First-principles data

1. Ag3SbS4 (Pmn21), ion: Ag, by: vacancy, directions: 1: HSE06 (on a learned potential's structures, which DFT didn't relax again where its forces were small, with any size correction from that potential's own relaxations, and in HSE06's lattice) HSE06 migration energy for vacancy-mediated Ag diffusion along the most favorable pathway 0.37 eV